tetragonal Rb$_3$Mn$_2$Br$_7$ (space group I4/mmm, tetragonal) | hybrid DFT (HSE06) | computed band gap: 4.4 eV
TiV6Ge (space group Pm-3), (100) surface | DFT (r2SCAN) | surface energy: 2.5 J/m2
orthorhombic Ca$_3$Al$_2$GeAs (space group Imm2, orthorhombic) | linear response in PBEsol | electron-phonon coupling λ: 0.73
orthorhombic HfZr$_2$N$_4$ (001) surface (space group Cmcm, orthorhombic) | DFT (r2SCAN) | surface energy: 1.3 J/m2
monoclinic Mg$_2$ZnS$_3$ (13$\bar{3}$) surface (space group Cc, monoclinic) | r²SCAN+rVV10 | surface energy: 0.7 J/m2
monoclinic ZnSb$_4$O$_9$ (space group P2/c, monoclinic) | hybrid DFT (HSE06) | lattice thermal conductivity in its best direction at 300 K by the Boltzmann equation in HSE06: 4.43 W/(m K)
rhombohedral LiRuO$_3$ (space group R3c, rhombohedral) | time-dependent LDA | main peak of electron energy loss by TDDFT: 27.8 eV
rhombohedral ScInTe$_2$ (space group R$\bar{3}$m, rhombohedral) | hybrid DFT (HSE06) | energy of formation: -1.0 eV/atom
orthorhombic Y$_2$Co$_3$ (space group Cmce, orthorhombic) | r²SCAN+rVV10 | ratio of the second-greatest to the greatest of the three principal plasma energies: 0.70 | share of sunlight that a flat surface absorbs: 46 % | transmittance of daylight through a film 10 nm thick: 21 % | plasmonic quality −ε1/ε2 at 1550 nm: 0.00 | reflectance at 1550 nm: 59 % | contrast of the reflectance between polarisations at 1550 nm: 10 points
AgMg2InSe4 (space group Pmn21), temperature: 300 | derived from AMSET without the carriers' screening of phonons (r²SCAN's bands fitted to HSE06's, with spin-orbit coupling), and from the phonons' Boltzmann equation (r²SCAN+rVV10) | peak figure of merit with electrons at 600 K for the lattice scaled from 300 K: 0.245
tetragonal Ag$_2$MnGeS$_4$ (space group I$\bar{4}$, tetragonal) | HSE06, on the structure from r²SCAN, of the electrons alone, at long wavelengths | birefringence: 0.032 | refractive index: 2.391
Hf7ZrO16 (space group P1) | crystal optics for second-harmonic generation (r²SCAN's bands, shifted to HSE06's gap) | shortest phase-matched harmonic: 436 nm | birefringence at 1064 nm: 0.048 | walk-off of the best phase-matched direction at 1064 nm: 1.0 degrees
orthorhombic Sr$_2$Ga (210) surface (space group Pnma, orthorhombic) | r²SCAN+rVV10 | surface energy: 0.6 J/m2
orthorhombic Zr$_{12}$Tl$_3$Sn (103) surface (space group Pmmm, orthorhombic) | DFT (r2SCAN) | surface energy: 1.7 J/m2
orthorhombic Ag$_2$GeTe$_2$Se (space group Cmc2$_1$, orthorhombic) | DFT (r2SCAN) | energy of formation: -0.1 eV/atom
tetragonal CaCd$_3$Se$_4$ (space group I$\bar{4}$2m, tetragonal) | hybrid DFT (HSE06) | computed band gap: 2.2 eV